Simulation summary

* clean (110) facet of W, reaction HfCp(NMe2)3 → C11H22HfN3* + H* (by C-H scission; HfCp(NMe2)3 = (cyclopentadienyl)tris(dimethylamido)hafnium) at a full inhibitor layer of bis(dimethylamino)dimethylsilane (bound by SiMe2(NMe2)2 → SiC4H12N* + C2H6N*; 1.3 per nm²), less one molecule per cell,, 1.48 nm² cell, gas at 10 Pa: transition-state theory on optB88-vdW//r2SCAN+rVV10 (remark: not checked against measurements; an unconfirmed saddle; with estimated vibrations) Arrhenius activation energy of the reaction from the adsorbed state (250 °C) 0.49 eV, log10 of the rate constant of the reaction from the adsorbed state in s⁻¹ (250 °C) 8.4, log10 of the reverse rate constant in s⁻¹ (250 °C) 5.5, log10 of the reaction probability per collision (250 °C) 0.0
* gas-phase reaction e + HCO → CH + O⁺ + 2e: CCSD(T)//ωB97X-D3(BJ) (remark: not checked against measurements) thermochemical threshold energy at 0 K 21.67 eV
* wurtzite GaN co-doped with Ca (25% of cation sites) and Ti (25% of cation sites), stress-free, one quasi-random Ga24Ca12Ti12N48 cell: HSE06 (remark: not checked against measurements) longitudinal sound speed along c at open circuit 6.88 km/s
* elementary step Mo(PF2)2(PF3)* + * → Mo(PF2)(PF3)* + PF2* on Mo(110): optB88-vdW//rev-vdW-DF2 (remark: the same calculation in rev-vdW-DF2 missed its lab check; a ligand is bound by another atom than usual; further bonds break past the saddle) activation barrier from the adsorbed reactant 0.62 eV
* HZO (HfZrO4) [No. 7], point defect N_{O}, polar orthorhombic phase, Hf and Zr in alternate (001) planes, charge 0, spin 1/2, on the O site with 2 Hf and 1 Zr at a mean 2.11 Å, about C1 symmetry, nucleus: O with 2 Zr at 2.03 to 2.15 Å and 1 Hf at 2.13 Å, 2.82 Å from the atom with the most spin: PBEsol on HSE06 geometries (remark: this charge is never the stable one) isotropic ¹⁷O hyperfine coupling a -8.27 MHz, axial ¹⁷O hyperfine coupling b (A∥ = a + 2b) -4.89 MHz, quadrupole coupling eQVzz/h of ¹⁷O 1.58 MHz, net spin on the atom (in its Voronoi cell) 0.030 electrons
* molybdenum phosphide (MoP) [No. 187], point defect Ru_{Mo}, rich limits set by the pure elements or spontaneous vacancies, ignoring other compounds: PBEsol on r2SCAN geometries (remark: not checked against measurements) solution energy (Mo-rich, Ru from bulk Ru) 0.94 eV, solution energy (P-rich, Ru from bulk Ru) -0.58 eV
* single Ag atom on pristine α-Al2O3(0001): rev-vdW-DF2 (remark: the same calculation in r2SCAN+rVV10 missed its lab check on metal adatoms) adsorption energy from the free atom (negative if bound) -0.654 eV
* Si4O5N2 on Si(001), Si atom (bonded to 2 O at 1.63 to 1.64 Å, 1 N at 1.72 Å and 1 Si at 2.34 Å; 4.4 Å from the defect's centre; 0.9 Å into the amorphous Si4O5N2 from the interface) at interstitial H (charge -1; 1.4 Å into the Si from the interface) in a stack: r2SCAN ΔSCF on HSE06 geometries (remark: atoms' shifts narrowly missed their lab check; one small model of the interface; the frozen core made Si's shifts 12% too large in test molecules; includes this model's interface dipole) core-level Si 2p binding-energy shift (relative to the mean line inside the Si without the defect) 1.68 eV
* CO on the GaN(0001) surface with 3/4 ML NH2 and 1/4 ML NH3 on the top Ga atoms, coverage 0.95 per nm², intact: r2SCAN+rVV10 (remark: not checked against measurements; the slab has an unscreened polarization field) adsorption energy (negative if bound) -0.14 eV
* MeNH2 adsorbed on bare NiSi(010), in the setting Pnma, whose b is the shortest axis, coverage 0.89 per nm², intact: RPBE (remark: not checked against measurements; the thin slab distorts; the surface is metastable, as it has a lower form) adsorption energy (negative if bound) -0.85 eV
* isolated He⁰–Co⁰ atom pair, lowest electronic state found, head-on collision, by centre-of-mass energy: scalar-relativistic r2SCAN (remark: not checked against measurements; r2SCAN's free Co atom has a configuration that isn't the lowest in CCSD(T)) distance of closest approach (at 1 eV) 1.465 Å, distance of closest approach (at 3 eV) 1.202 Å, distance of closest approach (at 10 eV) 0.962 Å, distance of closest approach (at 30 eV) 0.753 Å, distance of closest approach (at 100 eV) 0.529 Å
* isolated Hf⁰–Re⁰ atom pair, lowest electronic state found, the interaction energy over the bare nuclei's repulsion: scalar-relativistic r2SCAN (remark: not checked against measurements; lacks spin-orbit coupling, which matters here) screening function (1.8 Å apart) -9.42e-06, screening function (2 Å apart) -7.82e-05
* platinum dialuminide (PtAl2) [No. 225], point defect V_{Al}: r2SCAN relaxation volume (192-site supercell) -5.2 Å³, distance from the vacant site to the nearest Pt atom 2.56 Å
* monoclinic HfO2(-111) hydroxylated to 2.3 bridged and 2.3 terminal OH groups/nm², C atom (in C7H9Ru; bonded to H, 2 C and Ru; one of 4 alike) of the adsorbed product of the step O-H* + Ru(EtCp)(dmpd) → O-Ru(EtCp)* + Hdmpd (dmpd = 2,4-dimethylpentadienyl), coverage 0.76 per nm²: r2SCAN ΔSCF on r2SCAN+rVV10 geometries (remark: not checked against measurements; the product may have lower forms) core-level C 1s binding-energy shift (relative to C bonded to H, 2 C and Ru in gaseous Ru(EtCp)(dmpd), 1.42, 1.43 and 2.20 Å from its heavy neighbours) 0.08 eV, initial-state part of the C 1s shift (relative to C bonded to H, 2 C and Ru in gaseous Ru(EtCp)(dmpd), 1.42, 1.43 and 2.20 Å from its heavy neighbours) 0.89 eV, final-state (screening) part of the C 1s shift (relative to C bonded to H, 2 C and Ru in gaseous Ru(EtCp)(dmpd), 1.42, 1.43 and 2.20 Å from its heavy neighbours) -0.81 eV
* metal-insulator-metal stack (amorphous HfO2, TiN(001) electrodes, O excess of 5.2 atoms/nm²), Hf atom (bonded to 7 O at 2.06 to 2.34 Å and 1 N at 2.75 Å; bonded to the added N; 3.4 Å into the amorphous HfO2 from the electrode's outer plane) at N on O's site (2.1 Å into the amorphous HfO2 from the electrode's outer plane) in a stack: LAK ΔSCF on r2SCAN geometries (remark: atoms' shifts narrowly missed their lab check; one small model of the interface; the stack has a lower, rebuilt form; the oxide's binding energies are probably too high) difference of the Hf 4f binding energy from that of gaseous HfF4 (the solid's counted from the Fermi level, and the gas's from the vacuum level) -8.11 eV
* low-density amorphous structure of InGaZnO4 at 4.75 grams per cubic centimetre, O atom (neighbours Zn at 1.96 Å (which has 4 O), Zn at 2.03 Å (4 O), In at 2.08 Å (3 O), Zn at 2.22 Å (5 O); 3.09 Å from the defect) at an O vacancy holding one H (charge +1; as H on metal; the missing O was bonded to 1 In, 1 Ga and 1 Zn; nearest metals In at 2.0 Å, Zn at 2.0 Å, Ga at 3.4 Å, In at 3.6 Å and Zn at 4.1 Å): r2SCAN (remark: not checked against measurements; a learned potential made the glass; without the cell's charged background, about 0.2 eV higher per unit of positive charge; with the core hole its sign may differ) initial-state O 1s binding-energy shift (relative to its element's mean in the defect-free film) 0.53 eV, initial-state O 1s binding-energy shift (relative to the same atom without the defect) -0.24 eV